L12 Ga3Sc (#221), zinc substitutional on gallium (Zn(Ga)), 1 in every 24 substituted
functional: vdW-DF2
remark: doubtful: it includes the strain energy of another functional's geometry
substitution energy: 0.0 eV